Simulation summary

| Crystal | Symmetry | Method | m_e* [m₀] |
|---|---|---|---|
| BSi2As | I-42d, tetragonal | hybrid DFT (HSE06) | 0.28 |